Calculated properties

tetragonal polymorph of Hf0.5Zr0.5O2 (P42/nmc) with 9.38% of its cation sites taken by Y and 9.38% by V, 0 GPa, Hf13Zr13Y3V3O64 quasirandom supercell, single configuration
functional: PBEsol
remark: not checked against measurements
shortest edge length of the pseudo-cubic unit cell: 5.071 Å
intermediate axis length of the pseudocubic unit cell: 5.099 Å
maximum pseudocubic lattice parameter: 5.177 Å